Crystal	Space group	Case	Theory	Result
Al₃NPAs	P3m1, #156	uniaxially strained by -2.4% along [0001]	PET-OMat-S+D3(BJ) (machine-learned potential)	strain energy per atom 5.137 meV/atom; uniaxial stress (tension positive) -3.898 GPa
ordered W₀.₇₅Mo₀.₂₅Ge₀.₂₅Si₁.₇₅	Amm2, #38	+1.5% (010) biaxial strain	PET-OMat-S (machine-learned potential)	strain energy per atom 7.627 meV/atom; direction-averaged in-plane stress σip (positive for tension) 5.781 GPa